CdMg2S3 (space group Cmc2_1), (110) facet / r²SCAN / specific surface energy: 0.55 J/m2